Computed values

Pmn21 Ag3PS4(010) on P-421m BaSe3(100) by r²SCAN+rVV10 -> interface separation energy 0.472 J m⁻², minimum atom–atom distance between film and substrate 2.70 Å, interfacial dipole 0.382 eV
H-phase Ti2AlN (0001)/cubic GaP (111)B interface by r²SCAN+rVV10 (remark: this method failed a lab check: work of separation) -> interface separation energy 4.04 J m⁻²
CdxMg1−xS (x = 0.4375)/GaAs heterojunction, coherently strained to (110)-oriented Ge by HSE06 + SOC -> valence band offset ΔEv (positive if lower in the second layer) -1.96 eV, calculated Eg(first layer) 3.26 eV, calculated Eg(second layer) 1.31 eV
body-centered cubic Li (110)/tetragonal MnAl (101) interface by r²SCAN+rVV10 -> interface separation energy 1.87 J m⁻², minimum atom–atom distance between film and substrate 2.53 Å, contact potential -1.40 eV
orthorhombic MoP2 (010)/orthorhombic Zn2SnO4 (011) [spinel (111)] interface by r²SCAN+rVV10 -> minimum atom–atom distance between film and substrate 2.15 Å, interfacial dipole -1.23 eV
ε-dititanium nitride by r²SCAN -> mass density 4.95 g/cc, signed distance to the hull of all other phases (positive above) -53 meV/atom, E_coh 6.17 eV/atom, density of states at the Fermi level 0.45 per eV per atom; vs expt.: density 4.913 g/cm³ (X-ray density)
Fm-3m ScS(100) on Fm-3m SrO(100), fit 2 by r²SCAN+rVV10 (remark: this method failed a lab check: work of separation) -> interface separation energy 0.604 J m⁻²
orthorhombic CuTe (001)/tetragonal BaCu2O2 (112) contact by r²SCAN+rVV10 with HSE06 band edges (remark: this method failed a lab check: a barrier's change between two metals on one substrate) -> n-type barrier height 1.55 eV, p-type barrier height 1.04 eV
MgPd on amorphous ZrO2 by r²SCAN (remark: a learned potential made the glass) -> work function of the metal surface exposed by separating the interface 3.54 eV, unrelaxed W_sep 1.92 J m⁻²
Mo0.75W0.25S2 on MoS2 by r²SCAN+rVV10 -> interface binding energy 17.7 meV Å⁻², vertical distance between the layers 3.40 Å, interfacial dipole 0.00284 eV
tetragonal Hf2Si (101)/orthorhombic Sb2Se3 (101) contact by r²SCAN+rVV10 with HSE06 band edges (remark: this method failed a lab check: a barrier's change between two metals on one substrate) -> n-type barrier height 0.868 eV, p-type barrier height 0.473 eV
TaN/ZnTe (001) contact by r²SCAN with HSE06 band edges (remark: this method failed a lab check: a barrier's change between two contacts on one III–V crystal; this method failed a lab check: a barrier's change between two nitrides or other such compounds on Si or Ge) -> n-type barrier height 1.37 eV, p-type barrier height 0.589 eV